Calculated properties

compound, symmetry, case, method, remark, result, measured
ZrAl3-type InPd3, -, "(001) biaxial strain, ε = +1%", HSE06, "doubtful: the average over energy may be far from the value at the Fermi level itself, and can even change the other way", DOS within ~0.2 eV of EF 0.130 states/eV per atom, -
MnSe4Sn, P2/m, "two-up, two-down spin sequence", HSE06, -, theoretical E_gap 0.00 eV, -
Al2CrGe2Nb3, P3m1, -, r2SCAN, not the ground state, magnetization M 0.47 μB/atom, -
AuCuGa2La, I-4m2, -, vdW-DF-cx, -, volume per atom 19.6 Å3/atom, -
C2H6Zn, P21/c, -, rVV10, doubtful, mh* (harmonic average over directions) 2.023 m₀, -
Ca2Ag8BiSb, P-4m2, +4.5% shear strain between [100] and [001], HSE06, -, DOS within ~0.4 eV of EF 0.312 states/eV per atom; E_strained − E_unstrained 3.941 meV per atom; shear stress τ 1.263 GPa, -
W3MoGe2Si6, Pm, +2% uniaxial strain along [010], MACE-MPA-0 (machine-learned potential), -, volume per atom 14.1 Å3/atom, -
calcium dihydride, Fm-3m, "(001) biaxial strain, ε = +0.5%", HSE06, -, mass density 1.736 g/cm³; average nearest-neighbor distance 2.356 Å; shortest Ca–X distance (X in the first shell) 2.356 Å; largest Ca–ligand distance in the first coordination shell 2.356 Å; lattice strain perpendicular to the (001) planes -0.190 %, unstrained CaH2 (Pnma): density = 1.9 g/cm³ (298 K)
CdLi2STe, P3m1, -, LDA, -, mh* (harmonic average over directions) 0.335 m₀, -
HgLi2S3SeSi, P1, -, r2SCAN, -, relative energy taking the Cm atomic ordering with 67% unlike-species pairs as zero 3.808 meV per atom, -
krypton, P63/mmc, +1% [1-100] uniaxial strain, LDA, -, theoretical E_gap 6.83 eV, "unstrained Kr (solid, Fm-3m): band gap = 11.62 eV (4.2 K, exciton absorption series limit)"
2H-copper aluminum dioxide, -, "ε_biax = +1.5% in the (10-10) plane, all other strains zero", r2SCAN, -, electron band mass 0.68 m₀, -
HgPb4Te5, I4/mmm, "(001) biaxial strain, ε = -1%", r2SCAN, -, E_strained − E_unstrained 2.478 meV per atom; ⟨σ∥⟩ (tension positive) -1.075 GPa, -
Al4In2PSb5, Cm, -, MACE-MPA-0 (machine-learned potential), -, Debye temperature from elastic constants 244.9 K, -
N2RbV, Fd-3m, -, PBEsol, -, "νH 0.348; speed of sound (longitudinal, polycrystalline) 6.394 km/s; S-wave velocity of the polycrystalline material 3.083 km/s; Debye temperature from elastic constants 398.0 K", -
CGe3Hf2Si2, Cmm2, -, r2SCAN, -, DOS within ~0.2 eV of EF 0.334 states/eV per atom, -
CuRh2Zr3, P4/mmm, -, r2SCAN, -, volume per atom 17.5 Å3/atom, -
MgTi3N, Pm-3m, -, PBEsol, -, DOS within ~0.2 eV of EF 0.622 states/eV per atom; G_VRH 89.12 GPa; VRH-averaged elastic modulus E 223.3 GPa; elastic stiffness c11 270.5 GPa; elastic stiffness c12 90.47 GPa; elastic stiffness c44 88.51 GPa, -
Y2NbCu6, P6/mmm, -, AM05, doubtful: it includes the strain energy of another functional's geometry, formation enthalpy 0.01 eV/atom, -
Ag2Al5Ti, I4/mmm, -, HSE06, -, formation enthalpy -0.22 eV/atom, -
BiIn2Sb, P21/m, "ε_biax = +1.5% in the (100) plane, all other strains zero", HSE06, -, theoretical E_gap 0.00 eV, -
Ruddlesden-Popper distrontium titanate, -, +1.5% [110] uniaxial strain, PET-OMat-S (machine-learned potential), -, "E_strained − E_unstrained 1.781 meV per atom; σ (uniaxial, tension positive) 2.707 GPa", -
HfPt3Zn2, P4/mmm, with the lattice vectors of VPt3Zn2, PBEsol, -, average nearest-neighbor distance 2.637 Å; mean bond length between the Hf site and its 12 nearest neighbours 2.788 Å, -
Bi2VAsO8, I-4, -, r²SCAN0, -, theoretical E_gap 4.60 eV, -
Al4Ga2N3P3, Cm, "(100) biaxial strain, ε = +1%", r2SCAN, -, volume per atom 15.2 Å3/atom, -
BiP2Y3, P-3m1, at p = 2 GPa, SevenNet-0 (machine-learned potential), -, volume per atom 24.6 Å3/atom, -
Fe6In2SnPb3, Imm2, at 6 GPa, HSE06, not the ground state, theoretical E_gap 0.00 eV, -
C12H10Cl2ZnN2O4, P-1, -3% [100] uniaxial strain, rVV10, -, electron band mass 2.37 m₀, -
BHf4P3, Pm-3m, at p = 6 GPa, PET-OMAD-S (machine-learned potential), -, volume per atom 15.9 Å3/atom, -
Eu3Sn2Se2Te3, C2/m, -, r2SCAN, doubtful: it includes the strain energy of another functional's geometry, formation enthalpy -1.37 eV/atom, -
FeMn5Pt6, C2/m, -, MACE-MPA-0 (machine-learned potential), not the ground state, volume per atom 14.9 Å3/atom, -
AsCaO6P, P312, -, HSE06, -, mass density 4.150 g/cm³; average nearest-neighbor distance 1.793 Å; unit-cell parameter a 4.681 Å; unit-cell edge length c 5.103 Å; mean bond length between the P site and its 6 nearest neighbours 1.706 Å, -